r2SCAN meta-GGA gives Sm3GaS6 (Pnnm) a formation energy per atom of -1.98 eV atom⁻¹.

r2SCAN+U gives LuFe7(PO4)8 (P1) a formation energy per atom of -2.28 eV atom⁻¹.

r2SCAN meta-GGA predicts that BeGeP2 (I-42d) has a formation energy per atom of -0.34 eV atom⁻¹.

r2SCAN+rVV10 predicts that GeTe2 (I4/mcm) has a formation energy per atom of 0.15 eV atom⁻¹.

r2SCAN meta-GGA gives Ta5B2P (I4/mcm) a formation energy per atom of -0.82 eV atom⁻¹.

r2SCAN+rVV10 predicts that TiCu3 (Pm-3m) has a formation energy per atom of 0.12 eV atom⁻¹.

HSE06 hybrid DFT predicts that ZnHfN2 (P3m1) has a formation energy per atom of -1.06 eV atom⁻¹.

r2SCAN meta-GGA gives Ga4SiC4 (P63mc) a formation energy per atom of 0.36 eV atom⁻¹.

r2SCAN meta-GGA gives Nd3Co13B2 (P6/mmm) a formation energy per atom of -0.08 eV atom⁻¹.

r2SCAN0 predicts that cubic sodium tungstate has a formation energy per atom of -2.29 eV atom⁻¹. In experiments on it, the formation enthalpy is -370.2 kcal/mol (298 K).

r2SCAN+rVV10 gives NaCu3Se2 (C2/m) a formation energy per atom of -0.43 eV atom⁻¹.

r2SCAN meta-GGA gives Lu4Ni2PbGe4 (C2/m) a formation energy per atom of -0.73 eV atom⁻¹.

r2SCAN meta-GGA predicts that antiperovskite La3AlN has a formation energy per atom of -0.88 eV atom⁻¹.

r2SCAN+rVV10 gives AgCd2GaS4 (I-42m) a formation energy per atom of -0.70 eV atom⁻¹.

r2SCAN meta-GGA gives YFeB2 (Pnma) a formation energy per atom of -0.42 eV atom⁻¹.

r2SCAN meta-GGA predicts that Ti4SiN2 (P63/mmc) has a formation energy per atom of -1.38 eV atom⁻¹.